Computed values

| crystal | symmetry | system | theory | average surface stress (f$_{xx}$ + f$_{yy}$)/2 (positive in tension) [N/m] |
|---|---|---|---|---|
| NbPt$_2$Zn | P4/mmm | (001) slab, a half layer of Zn termination above Pt | DFT-r2SCAN | 0.4 |
| Y$_3$As$_2$P | P$\bar{3}$m1 | (10$\bar{1}$0) slab, Y (out of YAs) termination above As (out of YAs) and YP | DFT-r2SCAN | -0.6 |
| wurtzite CuI | P6$_3$mc | (21$\bar{3}$0) slab, CuI termination above CuI | r2SCAN+rVV10 | 0.1 |
| SrCa$_2$Zn$_4$ | Immm | (101) slab, a half layer of Sr termination above Ca | DFT-r2SCAN | 0.5 |